{"compound": "Hf4S3Te4Se", "system": "sheet", "method": "LDA", "density of states within about 0.4 eV of the Fermi energy [states/eV per atom]": 0.163}
{"compound": "Hf2Ta3NbN6", "space_group": "P-6m2", "system": "neutral Ta-on-Hf antisite, 48-atom cell", "method": "r²SCAN", "density of states within about 0.4 eV of the Fermi energy [states/eV per atom]": 0.262}